DFT results

When the product complex of the gas-phase protolysis Sc(N(CH$_3$)$_2$)3 + HBr → Sc(N(CH$_3$)$_2$)2Br + HN(CH$_3$)$_2$ (singlet spin state) is calculated with ωB97X-D3(BJ), the Sc-N distance (bond that the reaction breaks) is 2.28 Å, the Sc-N Mayer bond order (bond that the reaction breaks) is 0.38, the H-Br distance (bond that the reaction breaks) is 3.47 Å, the H-Br Mayer bond order (bond that the reaction breaks) is 0.00, the Sc-Br distance (bond that the reaction forms) is 2.54 Å and the Sc-Br Mayer bond order (bond that the reaction forms) is 0.88.
We ran ωB97X-D3(BJ) on gaseous Sc(NH2)(OEt)2⁺ (doublet, cation of: amidodiethoxoscandium) and found that its Sc-N distance is 2.309 Å, its Sc-O distance (center to ligand) is 1.813 Å, its N-Sc-O angle is 110 degrees and its O-Sc-O angle is 123 degrees.